Simulation summary

HSE06 predicts that Ru on Si's site in amorphous Si3N4 (mean over sites) (remark: this method missed its lab check in oxides; a learned potential made the glass) has a vertical charge transition level above the VBM, charge -2 to -1 of 1.97 eV and a vertical transition level (-2 → -1), depth below the conduction band minimum of 2.24 eV.

HSE06 predicts that Ni on Hf's site in amorphous HfSiO4 (mean over sites) (remark: this method missed its lab check; a learned potential made the glass) has a vertical charge transition level above the VBM, charge -1 to -2 of 3.54 eV and a vertical transition level (-1 → -2), depth below the conduction band minimum of 2.40 eV.